DFT results

At the HISS level, Ga2Al6N7P (P3m1) shows an average DOS within approximately ±0.4 eV of the Fermi level of 0.036 states/eV per atom.

According to HSE06, Zr substituting for Ta in TaNb2Al (No. 123) (substitution level 1/8) has an average DOS within approximately ±0.4 eV of the Fermi level of 0.524 states/eV per atom.

According to HSE12, Nb7AlB6 (No. 5) (intermediate defect pair) has an average DOS within approximately ±0.4 eV of the Fermi level of 0.195 states/eV per atom.

According to MS1, a neutral Au-on-Ge antisite in Ca3AuIn3Ge2 (P31m) (27-atom cell) has an average DOS within approximately ±0.4 eV of the Fermi level of 0.273 states/eV per atom.

According to vdW-DF3-opt2, a neutral vacancy on the N sublattice (site 2 of 3) in Sc6N5 (No. 12) (supercell size: 33 atoms) has an average DOS within approximately ±0.4 eV of the Fermi level of 0.297 states/eV per atom.

At the HSE06 level, Ga substituting for C (next to 3 C) in GeSiC3 (Imm2) (1 in 30) shows an average DOS within approximately ±0.4 eV of the Fermi level of 0.068 states/eV per atom.

According to PBEsol, Ru substituting for Cu in L12 AuCu3 (substitution level 1/24) has an average DOS within approximately ±0.4 eV of the Fermi level of 0.369 states/eV per atom.

At the AM05 level, ZrP (No. 160) shows an average DOS within approximately ±0.4 eV of the Fermi level of 0.288 states/eV per atom.